* Sr<sub>4</sub>Zr<sub>4</sub>O<sub>11</sub> [Pm]: r2SCAN static dielectric constant ε<sub>0</sub> 43
* CuAuIn<sub>2</sub>S<sub>4</sub> [Fmm2]: HSE06 high-frequency dielectric constant ε<sub>∞</sub> 6.59, n 2.57, birefringence magnitude 0.210, reflectance R (hν < E<sub>g</sub>) 0.193, electronic contribution to the polarizability 28.4 Å³ per formula unit